First-principles data

Compound; Symmetry; Case; Theory; Result
SrPd3Be2; No. 191; -; r2SCAN; "elastic shear modulus 57 GPa; Young's modulus E 147 GPa"
ordered Li4Ba1.5Ca1.5Si2N6; No. 12; -; r2SCAN+rVV10; computed direct band gap 1.16 eV
ScHfN; No. 160; single oxygen impurity atom; LDA; "E_sol(O_N) -7.22 eV; ΔH_sol(O on N site) at saturation -0.04 eV; misfit volume of substitutional oxygen on the nitrogen sublattice -2.1 Å^3"
Ni4B3; No. 62; -; PBEsol; "elastic shear modulus 119 GPa; Young's modulus E 312 GPa"
LiMg4RhF12; P21212; -; HSE06; computed bandgap 4.7 eV
Ag3F2; No. 12; -; r2SCAN+rVV10; "crystallographic density D_x 7.65 g/cm³; signed distance to the hull of all other phases (positive above) 21 meV per atom; E_coh 3.22 eV per atom"
HfN(10-12) surface; No. 194; -; r2SCAN; E_surf 2.1 J/m^2
CsSrMnCrN4; No. 4; -; r2SCAN; formation energy per atom -0.6 eV per atom